formula	symmetry	system	method	isomer shift (IS) at the Ir site relative to Ir metal [mm/s]
Au2IrSc	P4/mmm	193Ir Mössbauer spectroscopy	r²SCAN	-0.68
Zn2PtIrCo2Ti2	P-4m2	193Ir Mössbauer spectroscopy	r²SCAN	1.06